## LaYPt₄Si₄ (Cmmm, no. 65), +1% [100] uniaxial strain
PET-OMAD-S (machine-learned potential) results
mean atomic volume: 17.9 Å^3/atom

## CdNiCl4 (C2/m), +2.4% uniaxial strain along [010]
rVV10 results
unit-cell edge length a: 11.52 Å
cell parameter along the b axis: 3.758 Å
lattice constant c: 6.443 Å
calculated density: 3.807 g/cm3
⟨d_NN⟩: 2.480 Å
shortest center-to-vertex distance in the Cl coordination polyhedron: 2.419 Å